Computed values

Formula & Space group & Case & Functional & Remark & Result \\
\hline
SrGa₂S₄ & Fddd & (001) surface plane, top layer a half-occupied layer of Sr, then S, from the bulk band edges & DFT-HSE06 & - & ionization potential 5.0 eV \\
AgMg₂AlTe₄ & I4̄2m & vanadium atom occupying a Mg lattice site, Δμ at the growth limit of lowest defect ΔHf & r²SCAN+rVV10 with HSE06 band edges & further charges may be stable & formation energy with Fermi level at valence band top (charge +1) 0.09 eV; formation energy with Fermi level at valence band top (charge 0) 1.09 eV; formation energy with Fermi level at valence band top (charge -1) 3.60 eV; formation energy with Fermi level at valence band top (charge -2) 6.91 eV \\
Mg₂ZnO₃ & P3̄m1 & point defect Li_Zn, Δμ at the growth limit of lowest defect ΔHf & r²SCAN with HSE06 band edges & further charges may be stable & formation energy with Fermi level at valence band top (charge +1) 1.75 eV; formation energy with Fermi level at valence band top (charge 0) 0.99 eV; formation energy with Fermi level at valence band top (charge -1) 1.82 eV \\
NbVO₅ & Pnma & neutral point defect v_V, V-rich limit & DFT-r2SCAN & - & unrelaxed formation energy 17.51 eV; change of net moment 1 μB \\